First-principles data

We ran rev-vdW-DF2//r2SCAN+rVV10 on the reaction MoCl5 → MoCl4* + Cl* at a full inhibitor layer of benzotriazole (bound by benzotriazole + OH* → C6H4N3* + H2O; 3.6 per nm²), less one molecule per cell, on a-Al2O3 with a surface OH coverage of 7.2 per nm² (surface cell area 1.11 nm²) (remark: not checked against measurements; a product has no bond to the surface, and might desorb; one patch of a glass that a learned potential made; other bonds change too; the slab has a lower form) and found that its reaction energy from the separated reactants to the adsorbed products is -1.78 eV. When the elementary step SiClCH3* → CH3* + SiCl* on NiSi(111) with mixed Ni/Si termination is calculated with optB88-vdW//rev-vdW-DF2 (remark: not checked against measurements), the energy change of the surface reaction, each species adsorbed on its own is -0.64 eV. When SiH3Cl* → SiH2Cl* + H* on the Si-terminated NiSi2(111) surface is calculated with rev-vdW-DF2 (remark: not checked against measurements), the energy change of the surface reaction, each species adsorbed on its own is -0.75 eV. When the bond-breaking step that turns adsorbed N2H4 into adsorbed NH2NH plus hydrogen adatom on N/Ti-terminated TiN(100) is calculated with optB88-vdW//rev-vdW-DF2 (remark: not checked against measurements), the energy change of the surface reaction, each species adsorbed on its own is 0.26 eV. When the reaction Si-O + H2O → Si-OH + H-O of one molecule with one Si-O bond in glassy Si4O5N2 (at a typical Si–O–Si linkage of 128°, breaking bond 1.62 Å, target Si bonded to 4 O, leaving O to 2 Si) is calculated with PBE0-D3(BJ) on r2SCAN+rVV10 geometries (remark: the same calculation in r2SCAN+rVV10 missed its lab check on reaction energies; a learned potential made the glass; other bonds change too), the overall reaction energy from the free gas molecule and guest-free glass to the product (negative if downhill) is 0.58 eV. When the reaction O-Hf(NEtMe)3* + H2Se → O-Hf(NEtMe)2(SeH)* + HNEtMe (co-reactant's ligand exchange; following O-H* + Hf(NEtMe)4 → O-Hf(NEtMe)3* + HNEtMe; the grafted Hf is bonded to one O and one OH of the surface) on α-cristobalite SiO2(101) with single silanols (one OH per surface Si) at 4.9 per nm² (1.63 nm² supercell) is calculated with HSE06-D3(BJ)//r2SCAN+rVV10 (remark: not checked against measurements; other bonds change too), the ΔE_rxn from the separated reactants to the separated products is -1.30 eV and the ΔE_rxn from the separated reactants to the adsorbed products, prior to desorption is -0.63 eV. We ran rev-vdW-DF2 on the reaction TaCp(CO)4* → TaCp(CO)3* + CO* on Al-terminated Al3Ta(110) (remark: this method puts whole depositions too far uphill) and found that its energy change of the surface reaction, each species adsorbed on its own is -1.10 eV. When the reaction SiCl3N(C(CH3)(NCH3))(CH3)* → SiCl2N(C(CH3)(NCH3))(CH3)* + Cl* on Ni-terminated δ-Ni2Si(100) (axes b < a < c) is calculated with r2SCAN+rVV10//rev-vdW-DF2 (remark: not checked against measurements; a lower, chelated state may have been missed), the energy change of the surface reaction, each species adsorbed on its own is -1.51 eV. We ran rev-vdW-DF2 on CH3NH2* → CH3NH* + H* on the Si-terminated NbSi2(10-12) surface (remark: not checked against measurements; the surface itself rearranges) and found that its energy change of the surface reaction, each species adsorbed on its own is -0.87 eV. We ran rev-vdW-DF2//r2SCAN+rVV10 on the reaction Ru(acac)2(CO)2 → Ru(acac)2(CO)* + CO* (with further changes of bonds; Ru(acac)2(CO)2 = bis(acetylacetonato)dicarbonylruthenium) on clean C54-TiSi2(001) (surface cell area 1.57 nm²) (remark: not checked against measurements; other bonds change too; the slab has a lower form) and found that its reaction energy from the separated reactants to the adsorbed products is -3.02 eV. We ran optB88-vdW//rev-vdW-DF2 on the bond-breaking step CCO* → C2* + O* on oxygen-precovered molybdenum (110), 10.7 O nm⁻² (supercell area of 1.12 nm²) (remark: not checked against measurements; the layer rearranges into a higher form than its reference, and a lower one may exist; the layer has a lower arrangement that the search missed) and found that its energy change of the surface reaction, each species adsorbed on its own is 0.10 eV. When the elementary step CH2CHCH2* → CH2CH* + CH2* on CoSi(100) with mixed Co/Si termination is calculated with rev-vdW-DF2 (remark: not checked against measurements), the energy change of the surface reaction, each species adsorbed on its own is 0.40 eV.